wurtzite GaN in P63mc, Ga on N's site, in its lowest form at each charge / hybrid DFT (HSE06) (remark: not checked against measurements) / transition level above valence band (0/-1) 2.70 eV / pressure coefficient of the transition level's height above the valence band (0/-1) 9 meV/GPa / pressure coefficient of the transition level's depth below the conduction band (0/-1) 30 meV/GPa
low-density amorphous InGaZnO₄ (5.53 g/cm³), O atom (bonded to 1 In and 2 Ga; 2.97 Å from the defect) at an O vacancy holding one H (charge +1; as H on metal; the missing O was bonded to 1 In and 2 Ga; nearest metals Ga at 1.7 Å, In at 2.2 Å, Ga at 2.5 Å, Zn at 3.0 Å and Ga at 3.5 Å) / DFT (r2SCAN) (remark: not checked against measurements; a learned potential made the glass; without the cell's charged background, about 0.2 eV higher per unit of positive charge; with the core hole its sign may differ) / initial-state O 1s binding-energy shift (relative to its element's mean in the defect-free film) 0.10 eV / initial-state O 1s binding-energy shift (relative to the same atom without the defect) 0.03 eV
gas-phase reaction W(O)Me4 → W(O)Me3 + Me / CCSD(T)//PBE0-D3(BJ) / bond dissociation enthalpy at 298 K 188.7 kJ/mol
α-cristobalite SiO2(101) with 4.9 single silanols per nm², etch step (*O)SiF3 + CH2F2(g) → *OCH2F + SiF4(g) (CH2F2 breaking the last Si-O back bond; once the site has reacted with 2 HF), 1.63 nm² cell / HSE06-D3(BJ)//r2SCAN+rVV10 / lowest unoccupied level of the slab (after the step, with any gaseous product gone, relative to vacuum) -1.31 eV
unsupported 6-cation-layer (001) slab cleaved from ferroelectric o-HfO₂ (Pca21), polar c axis, bare surfaces, positive and negative faces defined by the polarization before relaxation / r2SCAN+rVV10 (remark: not checked against measurements; the film left that phase as it relaxed, and what it became depends on the search) / excess stress per face along the cell's 5.01 Å edge (positive if tensile) 0.81 N/m / excess stress per face perpendicular to the cell's 5.01 Å edge (positive if tensile) 4.65 N/m / magnitude of the shear excess stress per face along the cell's 5.01 Å edge 5.64 N/m
gas-phase reaction CH3C(CH3)NC(CH3)O → CH3C(CH3)NCO + CH3 / a collision-limit estimate on PBE0-D3(BJ) with Lindemann falloff (remark: not checked against measurements) / log10 of an upper bound on the rate constant in s⁻¹ (300 °C, in 100 Pa of N2) -7.2
amorphous gallium zinc oxide with an atomic Ga:Zn ratio of 1:5, O atom (bonded to 1 Ga and 2 Zn; 3.81 Å from the defect) at interstitial H (charge +1; as a hydroxyl; nearest metals Zn at 2.4 Å, Zn at 2.4 Å, Zn at 2.6 Å, Zn at 2.8 Å and Zn at 2.8 Å) / HSE06 on r2SCAN geometries (remark: such values missed their lab check; a learned potential made the glass; includes a lasting rearrangement of the glass) / quadrupole coupling C_Q of ¹⁷O 4.48 MHz
surface reaction H₂O(ads) + I(ads) → HI(ads) + OH(ads) on Cu(111) / rev-vdW-DF2 / O-H distance in the transition state (breaking bond) 2.42 Å / H-I distance in the transition state (forming bond) 1.64 Å / magnitude of the transition state's imaginary frequency (rigid slab) 216 cm-1 / net Bader charge on the adsorbate in the transition state -0.51 e / zero-point correction to the forward barrier -0.16 eV
pristine NiSi(010) in the Pnma setting with b as the smallest lattice parameter, surface Si atom (bonded to H, 4 Ni and Si; 0.1 Å above the adsorbate-free surface's top heavy atom) beside reacted H2S (split into SH (on Si) and H (on Si)), θ = 0.89 nm⁻² / PBEsol ΔSCF on r2SCAN+rVV10 geometries (remark: its lab check passed, but had no case like this; the thin slab distorts; the surface is metastable, as it has a lower form; other products may be lower) / core-level Si 2p3/2 binding energy (from the Fermi level, calibrated to one measured line) 99.33 eV / core-level Si 2p3/2 binding-energy shift (relative to the substrate's own line) -0.44 eV
polar orthorhombic (Pca21) Hf0.5Zr0.5O2 with Sc on 6.25% of the cation sites and compensating vacancies on 1.56% of the O sites, (111) film at +1% biaxial strain, one quasi-random Hf15Zr15Sc2O63 cell / r2SCAN+rVV10 / effective coordination number of Sc 6.1 / mean bond length of Sc 2.141 Å / effective coordination number of Hf 6.7 / mean bond length of Hf 2.135 Å / effective coordination number of Zr 6.6 / mean bond length of Zr 2.147 Å
bare RuAl (110) substrate, Co atom (bonded to 5 C and Co) of intact adsorbed dicobalt hexacarbonyl tert-butylacetylene, θ = 1.00 nm⁻² / PBEsol ΔSCF on r2SCAN+rVV10 geometries (remark: its lab check passed, but had no case like this; its calibration, in a metal, may not carry over; at best metastable, as a reacted form is lower; less sure for a transition metal in a compound) / core-level Co 2p3/2 binding energy (from the Fermi level, calibrated to one measured line) 780.03 eV
clean Si(001)-(2×1), reaction N (adatom) + Si (top layer) → N (top layer) + Si (adatom) (an adatom's exchange into the top layer), surface supercell of 2.36 nm² / transition-state theory on r2SCAN+rVV10 (remark: not checked against measurements; a bare dimer is flat rather than buckled in some state; its electronic state is in doubt) / log10 of the rate constant of crossing the barrier in s⁻¹ (400 °C) 4.8 / log10 of the rate constant of crossing the barrier in s⁻¹ (600 °C) 6.7 / log10 of the rate constant of crossing the barrier in s⁻¹ (800 °C) 7.9 / log10 of the rate constant of crossing the barrier in s⁻¹ (1000 °C) 8.7
Si(001)-2×1, clean, simulated with four surface dimers per cell, reaction Si2H6(g) → SiH3* + SiH3* (dissociative adsorption; the two halves go to facing atoms of two dimer rows) at whichever two nearby dimer atoms give the lowest path (bare Si and bare Si), surface supercell of 1.18 nm² / RPBE//r2SCAN+rVV10 (remark: r2SCAN+rVV10 missed its lab check on barriers; a spin crossing wasn't calculated; a state with two lone dangling bonds may have a lower, spin-polarized form) / activation barrier (from the adsorbed state) 0.56 eV / transition-state energy (relative to the separated reactants) 0.70 eV / overall barrier (largest rise from any state to a later one) 0.70 eV
SiN:H (amorphous, H content 20 at.%, model Si₄₄N₆₂H₂₆), reaction Si-H + H2 → Si-H + H2 of one molecule with one Si-H bond, lowest value found among bonds of this type / r2SCAN+rVV10 (remark: barely checked against measurements; the glass is a bond-switching model; probably about 0.2 eV too low, to judge by coupled cluster on molecules) / transition-state energy (relative to the free gas and the empty glass) 1.70 eV
bare Ru(0001) vs. methylated a-SiO₂ as a SiOCH model (2.8 nm⁻² Si-CH₃, 1.4 nm⁻² OH), initial uptake of (2,4-dimethylpentadienyl)(ethylcyclopentadienyl)ruthenium after the inhibitor acetic acid (100 Pa; a layer with a one-molecule gap in each cell wherever it stays, which leaves SiOCH with none), precursor partial pressure 10 Pa / transition-state theory on optB88-vdW//r2SCAN+rVV10 (no better than guessing on published processes) (remark: r2SCAN+rVV10 missed its lab check on sticking probabilities; first steps on ideal surfaces, not a film's selectivity; one patch of a glass that a learned potential made; the limits are for a further step that takes 1 s or no time; the slab may have a lower form; this approach missed its lab check on selectivity; uptake on Ru(0001) is rough; uptake on SiOCH may be too low) / lower limit of log10 of the uptake rate on Ru(0001) over that on SiOCH (150 °C) -9.0 / upper limit of log10 of the uptake rate on Ru(0001) over that on SiOCH (150 °C) -7.5
gaseous AsH2(CF3), name: (trifluoromethyl)arsine / ωB97M-V without VV10//ωB97X-D3(BJ) / dipole moment 2.07 D
AlN (aluminum nitride), N antisite on the Al site, spin state with total moment 1 μB for defect charge +3 and 0 μB for defect charge +2, metastable form of the defect at charge +2 / DD-r2SCAN (remark: such values missed their lab check) / relaxation energy (charge +3, from the geometry of charge +2) 0.90 eV / Huang Rhys factor (charge +3, from the geometry of charge +2) 14 / effective phonon energy (charge +3, along the +3/+2 configuration coordinate) 58 meV / relaxation energy (charge +2, from the geometry of charge +3) 0.92 eV / Huang Rhys factor (charge +2, from the geometry of charge +3) 14 / effective phonon energy (charge +2, along the +3/+2 configuration coordinate) 60 meV
AlH(CH3)2 adsorbed on Al-terminated Al3Ti(110) / r2SCAN+rVV10//rev-vdW-DF2 (remark: the same calculation in rev-vdW-DF2 missed its lab check on binding energies; some starts fell apart, so it may be short-lived) / harmonic free energy of adsorption at 10 Pa (200 °C) -0.34 eV / harmonic free energy of adsorption at 10 Pa (300 °C) -0.06 eV / harmonic free energy of adsorption at 10 Pa (400 °C) 0.21 eV
MoF adsorbed on the Mo(111) surface / rev-vdW-DF2 (remark: this method missed its lab check) / formation energy (against Mo(s), HF(g) and H2(g)) -1.57 eV
amorphous indium gallium oxide with an atomic In:Ga ratio of 1:1, random O atom, free of defects / r2SCAN with half a core hole (remark: such values missed their lab check; a learned potential made the glass) / onset of the O K-edge absorption (where the cross-section reaches 0.25 Mb, with 1 eV broadening, calibrated to ZnO's measured peak, mean over the 3 sites where it's bonded to 3 In) 531.11 eV / onset of the O K-edge absorption (where the cross-section reaches 0.25 Mb, with 1 eV broadening, calibrated to ZnO's measured peak, mean over the 5 sites where it's bonded to 3 In and 1 Ga) 531.94 eV / onset of the O K-edge absorption (where the cross-section reaches 0.25 Mb, with 1 eV broadening, calibrated to ZnO's measured peak, mean over the 8 sites where it's bonded to 1 In and 2 Ga) 532.38 eV / centroid of the O K-edge absorption (over 528 to 548 eV, with 1 eV broadening, calibrated to ZnO's measured peak, mean over 32 sites) 538.83 eV / centroid of the O K-edge absorption (over 528 to 548 eV, with 1 eV broadening, calibrated to ZnO's measured peak, lowest of 32 sites) 537.95 eV / centroid of the O K-edge absorption (over 528 to 548 eV, with 1 eV broadening, calibrated to ZnO's measured peak, highest of 32 sites) 539.41 eV
dissociative electron attachment to gas-phase Sn(SH)₂ producing Sn(SH)⁻ and SH / CCSD(T)//ωB97X-D3(BJ) (remark: not checked against measurements) / thermochemical threshold energy at 0 K 1.90 eV
adlayer of CN on Si-terminated PtSi(011) (axes b < a < c), A = 1.58 nm² / optB88-vdW//rev-vdW-DF2 (remark: not checked against measurements; the surface itself rearranges; at best metastable in rev-vdW-DF2; a forced packing, past saturation) / mean formation energy per adsorbate (10.8 per nm², against CH4(g), NH3(g) and H2(g)) 2.94 eV
H₂* + Cl* → HCl* + H* on Ru(0001) predosed to 6.9 Cl per nm², A = 1.02 nm² / RPBE//rev-vdW-DF2 (remark: not checked against measurements; an adsorbed state may be short-lived) / reaction energy (each species adsorbed separately) -0.22 eV
isolated neutral C–Na atom pair, lowest electronic state found, head-on collision, vs. center-of-mass energy / scalar-relativistic CCSD(T) (remark: not checked against measurements) / distance of closest approach (at 1 eV) 1.587 Å / distance of closest approach (at 3 eV) 1.469 Å / distance of closest approach (at 10 eV) 1.186 Å / distance of closest approach (at 30 eV) 0.878 Å / distance of closest approach (at 100 eV) 0.621 Å / distance of closest approach (at 300 eV) 0.4349 Å